DFT results

At the PBEsol on r2SCAN+rVV10 geometries level, a short-circuited metal-insulator-metal stack (metal: Pt(111), insulator: wurtzite Al0.67Sc0.33N(0001)) (8 cation planes thick, ordered alloy with zigzag chains of the rarer cation, fcc Pt strained to fit the film, abrupt single-domain model, with 1/3 N removed and 1/3 O added for each outermost cation at its top interface, polarized away from the top interface) (remark: the same calculation in HSE06 missed its lab check) shows an electron barrier (interface that the polarization points away from) of 1.70 eV, an electron barrier (interface that the polarization points toward) of 1.87 eV, a hole barrier (interface that the polarization points away from) of 1.16 eV and a hole barrier (interface that the polarization points toward) of 0.99 eV.
According to TASK on r2SCAN+rVV10 geometries, a shorted capacitor of polar (Pca21) Hf0.5Zr0.5O2 (111) between Ru(0001) electrodes (6 cation planes thick, ordered alloy, at -1% biaxial strain, hcp Ru strained to fit the film, abrupt single-domain model, polarization counted from cubic fluorite) (remark: the same calculation in HSE06 missed its lab check) has an electron barrier (interface that the polarization points away from) of 2.17 eV, an electron barrier (interface that the polarization points toward) of 2.42 eV, a hole barrier (interface that the polarization points away from) of 3.18 eV and a hole barrier (interface that the polarization points toward) of 2.93 eV.
At the spin-polarized r2SCAN+rVV10 on geometries relaxed without spin level, a shorted SrRuO3(001)/BaTiO3(001)/SrRuO3(001) MFM stack (tetragonal P4mm ferroelectric, RuO2 electrode termination) (17 cation planes with BaO outermost, ε_biaxial = -2%, SrRuO3 (Pm-3m perovskite) strained to the film's in-plane cell, sharp-interface monodomain model) (remark: the same calculation in HSE06 missed its lab check; sensitive to spin; carriers spilled into the film in r2SCAN+rVV10, so barriers and fields reflect a pinned band edge, not the interface) shows an electron barrier (interface that the polarization points away from) of 1.21 eV, an electron barrier (interface that the polarization points toward) of 0.06 eV, a hole barrier (interface that the polarization points away from) of 1.05 eV and a hole barrier (interface that the polarization points toward) of 2.21 eV.
According to PBEsol on r2SCAN+rVV10 geometries, the Pt(001)/P4mm-PbTiO3(001)/Pt(001) junction in short circuit (17 cation planes thick, ending in TiO2, fcc Pt strained to fit the film, abrupt single-domain model, with Sn in place of all the outermost cations at its top interface, polarized toward the top interface) (remark: the same calculation in HSE06 missed its lab check; carriers spilled into the film in r2SCAN+rVV10, so barriers and fields reflect a pinned band edge, not the interface) has an electron barrier (interface that the polarization points away from) of 1.01 eV, an electron barrier (interface that the polarization points toward) of 2.13 eV, a hole barrier (interface that the polarization points away from) of 0.74 eV and a hole barrier (interface that the polarization points toward) of -0.39 eV.
According to TASK on r2SCAN+rVV10 geometries, a shorted SrRuO3(001)/KNbO3(001)/SrRuO3(001) MFM stack (tetragonal P4mm ferroelectric, SrO electrode termination) (17 cation layers, NbO2-terminated, cubic perovskite SrRuO3 strained to match the film, abrupt interfaces, single domain) (remark: the same calculation in HSE06 missed its lab check; carriers spilled into the film in r2SCAN+rVV10, so barriers and fields reflect a pinned band edge, not the interface) has an electron barrier (interface that the polarization points away from) of 0.21 eV, an electron barrier (interface that the polarization points toward) of -0.53 eV, a hole barrier (interface that the polarization points away from) of 2.22 eV and a hole barrier (interface that the polarization points toward) of 2.97 eV.
At the PBEsol on r2SCAN+rVV10 geometries level, a short-circuited metal-insulator-metal stack (metal: Au(111), insulator: wurtzite Al0.67Sc0.33N(0001)) (MFM stack with abrupt interfaces, single-domain FE of 8 cation layers, lower-fraction cation in ordered zigzag chains, FCC gold strained to the FE lattice) (remark: the same calculation in HSE06 missed its lab check; an electrode reconstructed) shows an electron barrier (interface that the polarization points away from) of 1.78 eV, an electron barrier (interface that the polarization points toward) of 1.16 eV, a hole barrier (interface that the polarization points away from) of 0.80 eV and a hole barrier (interface that the polarization points toward) of 1.42 eV.
According to PBEsol with a finer k-mesh on r2SCAN+rVV10 geometries, a shorted metal-ferroelectric-metal structure of Pca2_1 Hf0.5Zr0.5O2(001) with W(110) as top and bottom electrodes (8 cation planes thick, ordered alloy, bcc W strained to fit the film, abrupt single-domain model, polarization counted from cubic fluorite, with Ti in place of all the outermost cations at its top interface, polarized away from the top interface) (remark: the same calculation in HSE06 missed its lab check) has an electron barrier (interface that the polarization points away from) of 1.54 eV, an electron barrier (interface that the polarization points toward) of 1.68 eV, a hole barrier (interface that the polarization points away from) of 2.53 eV and a hole barrier (interface that the polarization points toward) of 2.39 eV.
According to PBEsol with a finer k-mesh on r2SCAN+rVV10 geometries, FE Hf0.5Zr0.5O2(001) (Pca2_1) between (001)-oriented iridium plates with no voltage across them (8 cation layers, ordered cation arrangement, fcc iridium pseudomorphic to the film, single ferroelectric domain, abrupt junctions, P relative to centrosymmetric cubic fluorite) (remark: the same calculation in HSE06 missed its lab check; the electrode is strained by up to 7.4%; an electrode reconstructed) has an electron barrier (interface that the polarization points away from) of 1.97 eV, an electron barrier (interface that the polarization points toward) of 2.41 eV, a hole barrier (interface that the polarization points away from) of 2.06 eV and a hole barrier (interface that the polarization points toward) of 1.63 eV.
At the PBEsol on r2SCAN+rVV10 geometries level, a shorted metal-ferroelectric-metal structure of Pca2_1 Hf0.5Zr0.5O2(001) with Mo(110) as top and bottom electrodes (8 cation planes thick, ordered alloy, bcc Mo strained to fit the film, abrupt single-domain model, polarization counted from cubic fluorite, with 1 O added for each outermost cation at its top interface, polarized toward the top interface) (remark: the same calculation in HSE06 missed its lab check) shows an electron barrier (interface that the polarization points away from) of 1.33 eV, an electron barrier (interface that the polarization points toward) of 1.32 eV, a hole barrier (interface that the polarization points away from) of 2.71 eV and a hole barrier (interface that the polarization points toward) of 2.72 eV.
At the PBEsol on r2SCAN+rVV10 geometries level, the Al(001)/P4mm-PbTiO3(001)/Al(001) junction in short circuit (17 cation planes thick, ending in TiO2, fcc Al strained to fit the film, abrupt single-domain model) (remark: the same calculation in HSE06 missed its lab check; sensitive to the k-mesh; carriers spilled into the film in r2SCAN+rVV10, so barriers and fields reflect a pinned band edge, not the interface) shows an electron barrier (interface that the polarization points away from) of -0.09 eV, an electron barrier (interface that the polarization points toward) of -0.27 eV, a hole barrier (interface that the polarization points away from) of 1.72 eV and a hole barrier (interface that the polarization points toward) of 1.90 eV.
According to PBEsol on r2SCAN+rVV10 geometries, a shorted capacitor of polar (Pca21) Hf0.5Zr0.5O2 (001) between Ti-ended TiN(111) electrodes (8 cation planes thick, ordered alloy, rock-salt TiN strained to fit the film, abrupt single-domain model, polarization counted from cubic fluorite, with 1/2 O removed for each outermost cation at its top interface, polarized away from the top interface) (remark: the same calculation in HSE06 missed its lab check; the film became distorted at an interface) has an electron barrier (interface that the polarization points away from) of 0.87 eV, an electron barrier (interface that the polarization points toward) of 0.43 eV, a hole barrier (interface that the polarization points away from) of 3.14 eV and a hole barrier (interface that the polarization points toward) of 3.58 eV.
According to LDA on r2SCAN+rVV10 geometries, a shorted capacitor of polar (Pca21) HfO2 (001) between Ni-ended NiSi2(001) electrodes (8 cation planes thick, fluorite-type NiSi2 strained to fit the film, abrupt single-domain model, polarization counted from cubic fluorite) (remark: the same calculation in HSE06 missed its lab check; the electrode is strained by up to 6.7%) has an electron barrier (interface that the polarization points away from) of 2.43 eV, an electron barrier (interface that the polarization points toward) of 2.55 eV, a hole barrier (interface that the polarization points away from) of 1.89 eV and a hole barrier (interface that the polarization points toward) of 1.77 eV.
According to r2SCAN+rVV10, a short-circuited capacitor of tetragonal P4mm PbTiO3(001) with Rh-terminated RhAl(001) electrodes (16 cation planes thick, ending in TiO2 below and PbO above, CsCl-type RhAl strained to fit the film, abrupt single-domain model, polarized toward the top interface) (remark: the same calculation in HSE06 missed its lab check; the electrode is strained by up to 7.8%) has an electron barrier (interface that the polarization points away from) of 0.98 eV, an electron barrier (interface that the polarization points toward) of 0.70 eV, a hole barrier (interface that the polarization points away from) of 1.05 eV and a hole barrier (interface that the polarization points toward) of 1.33 eV.
According to PBEsol with a finer k-mesh on r2SCAN+rVV10 geometries, an m-phase (P21/c) ZrO2(001) capacitor with Ru(0001) top and bottom electrodes shorted together (8 cation planes thick, clamped to the polar phase's lattice, twofold axis a along the polar phase's long axis, hcp Ru strained to fit the film, abrupt single-domain model) (remark: the same calculation in HSE06 missed its lab check; the electrode is strained by up to 5.5%) has an electron barrier (mean of both interfaces) of 0.93 eV and a hole barrier (mean of both interfaces) of 2.71 eV.
At the PBEsol on r2SCAN+rVV10 geometries level, a shorted metal-ferroelectric-metal structure of Pca2_1 ZrO2(001) with Nb(110) as top and bottom electrodes (film thickness 8 cation planes, BCC Nb electrodes strained to the film, sharp interfaces, single domain, cubic fluorite reference for P) (remark: the same calculation in HSE06 missed its lab check) shows an electron barrier (interface that the polarization points away from) of 0.81 eV, an electron barrier (interface that the polarization points toward) of 0.57 eV, a hole barrier (interface that the polarization points away from) of 3.06 eV and a hole barrier (interface that the polarization points toward) of 3.30 eV.
At the self-consistent HSE06 on r2SCAN+rVV10 geometries level, a short-circuited metal-insulator-metal stack (metal: Pt(111), insulator: wurtzite GaN(0001)) (single-domain film of 8 cation layers, abrupt interfaces, fcc-Pt coherently strained to the film) (remark: the same calculation in HSE06 missed its lab check; in GaN, electron barriers came out too high and hole barriers too low; a hybrid is unreliable in the metal) shows an electron barrier (interface that the polarization points away from) of 1.95 eV, an electron barrier (interface that the polarization points toward) of 2.02 eV, a hole barrier (interface that the polarization points away from) of 1.30 eV and a hole barrier (interface that the polarization points toward) of 1.23 eV.